Q: What does GGA-PBE give for ZrGeO4 [Cmmm]?
A: The hole mass (harmonic mean over directions) is 1.769 m_e, the shear modulus (Hill average) is 102.3 GPa, the Young's modulus (Hill average) is 261.7 GPa, the Poisson's ratio (Hill average) is 0.280 and the longitudinal speed of sound in a polycrystal is 7.800 km/s.

Q: What does r²SCAN give for a free-standing 2D crystal of W2SSe3 (uniaxial strain of +1.6% in the sheet plane, transverse to the shortest primitive vector)?
A: The hole mass (harmonic mean over directions) is 0.410 m_e, the energy relative to the unstrained cell is 3.013 meV/atom and the uniaxial stress, positive in tension is 1.964 N/m.

Task: estimate the mBJ result for tetragonal Ba4PbHf5O15 [P4/mmm] (lattice fixed to that of Ba4PbTi5O15).
Answer: hole mass (harmonic mean over directions) 1.296 m_e

Task: estimate the GGA-PBE result for a sheet of Mo2SeS3 (-0.8% biaxial strain in its plane).
Answer: hole mass (harmonic mean over directions) 0.609 m_e, energy relative to the unstrained cell 2.119 meV/atom and mean in-plane stress, positive in tension -1.286 N/m

Task: estimate the GGA-PBE result for γ-tungstia (biaxial ε∥ = +1.6%, (001) plane).
Answer: hole mass (harmonic mean over directions) 1.673 m_e

Task: estimate the GGA-PBE result for KAg2TaS4 [I-42m] (remark: doubtful).
Answer: hole mass (harmonic mean over directions) 0.863 m_e

Task: estimate the GGA-PBE result for orthorhombic Ga3Al2P2As3 [Imm2].
Answer: hole mass (harmonic mean over directions) 0.203 m_e

Q: What does PBE+D3(BJ) give for rhombohedral Zn2SnSiO6 [R3]?
A: The hole mass (harmonic mean over directions) is 2.237 m_e.

Q: What does r²SCAN give for trigonal Sc2InN3 [P-3m1] (uniaxial [0001] strain of -1%) (remark: doubtful)?
A: The hole mass (harmonic mean over directions) is 0.414 m_e.

Task: estimate the DFT-LDA result for Ga7Te10 [R32] (at 2 GPa).
Answer: hole mass (harmonic mean over directions) 1.448 m_e

Task: estimate the GGA-PBE result for HfZrTi2S8 [Pm] (remark: doubtful).
Answer: hole mass (harmonic mean over directions) 0.512 m_e

Task: estimate the GLLB-SC result for příbramite (CuSbSe2) [Pnma] (+3% biaxial strain in the (001) plane).
Answer: hole mass (harmonic mean over directions) 2.178 m_e

Q: What does DFT-LDA give for orthorhombic Ba2InSbSe5 [Cmc2_1] (biaxial ε∥ = +3%, (001) plane)?
A: The hole mass (harmonic mean over directions) is 0.553 m_e, the energy relative to the unstrained cell is 9.683 meV/atom and the mean in-plane stress, positive in tension is 1.810 GPa.

Q: What does GGA-PBE give for tetragonal Pb2ZrTiO6 (lead zirconate titanate 50/50) [P4/mmm]?
A: The hole mass (harmonic mean over directions) is 0.420 m_e.

Task: estimate the GGA-PBEsol result for In2GaAlO6 [R3].
Answer: hole mass (harmonic mean over directions) 1.868 m_e

Q: What does rev-vdW-DF2 give for PbMgSe2 [Cm]?
A: The hole mass (harmonic mean over directions) is 0.175 m_e.